1. Gd,Ga-codoped polar orthorhombic (Pca2_1) Hf0.5Zr0.5O2 with Gd on 6.25% and Ga on 6.25% of the cation sites and compensating vacancies on 3.12% of the O sites, no applied stress, random alloy modelled by one Hf14Zr14Gd2Ga2O62 SQS, single-domain, axis convention: 1 the longest axis, 3 parallel to P on the fluorite-referenced branch: r2SCAN (remark: not checked against measurements) elastic constant C11 329 GPa, elastic constant C22 382 GPa, elastic constant C33 378 GPa, elastic constant C23 129 GPa, elastic constant C13 107 GPa, elastic constant C12 131 GPa
2. polar orthorhombic (Pca21) ZrO2 with Al on 3.12% of the cation sites, Ga on 3.12% of the cation sites and compensating vacancies on 1.56% of the O sites, stress-free, one quasi-random Zr30AlGaO63 cell, single domain, axis 1 the long one and 3 along the polarization as counted from fluorite: PBEsol (remark: not checked against measurements) elastic constant C11 306 GPa, elastic constant C22 361 GPa, elastic constant C33 368 GPa, elastic constant C23 124 GPa, elastic constant C13 96 GPa, elastic constant C12 123 GPa
3. La,Y-codoped polar orthorhombic (Pca2_1) HfO2 with La on 6.25% and Y on 6.25% of the cation sites and compensating vacancies on 3.12% of the O sites, no applied stress, random alloy modelled by one Hf28La2Y2O62 SQS, single-domain, axis convention: 1 the longest axis, 3 parallel to P on the fluorite-referenced branch: r2SCAN (remark: not checked against measurements) elastic constant C11 348 GPa, elastic constant C22 380 GPa, elastic constant C33 384 GPa, elastic constant C23 133 GPa, elastic constant C13 114 GPa, elastic constant C12 142 GPa
4. B-substituted wurtzite Al0.75Sc0.25N (8.33% cation-site substitution), fully relaxed, single Al32Sc12B4N48 SQS, single domain: r2SCAN (remark: not checked against measurements) elastic constant C11 303 GPa, elastic constant C12 137 GPa, elastic constant C13 121 GPa, elastic constant C33 248 GPa, elastic constant C44 101 GPa